With HSE06 on r²SCAN geometries, we obtain for a Ga atom (bonded to 5 O; 3.08 Å from the defect) at an O vacancy holding one H (charge -1; as H on metal; the missing O was bonded to 2 In and 1 Zn; nearest metals In at 1.4 Å, In at 2.4 Å, Zn at 2.6 Å, Ga at 3.1 Å and In at 3.7 Å) in low-density a-InGaZnO4 (ρ = 4.75 g/cm³) (remark: such values missed their lab check; a learned potential made the glass; metals trap two of the electrons, and in HSE06 such forms are almost never as stable as charge +1) a C_Q(⁷¹Ga) of -17.7 MHz.